An O atom (bonded to 2 Ga and 1 Zn at 1.83 to 1.99 Å) in InGaZnO4 (amorphous) (quenched structure 5, no defects) was studied in r²SCAN with semicore states (remark: such values missed their lab check; a learned potential made the glass; the sign means little, as η is near 1), where its NQCC C_Q for ¹⁷O equals -5.70 MHz.